Simulation summary

hybrid DFT (HSE06) predicts that AgCsS3U (Cmcm) has an electronic permittivity of 5.28, a refractive index of 2.30, a birefringence of 0.452, a reflectance below the gap of 0.155 and an electronic polarisability of 22.9 Å³ per formula unit.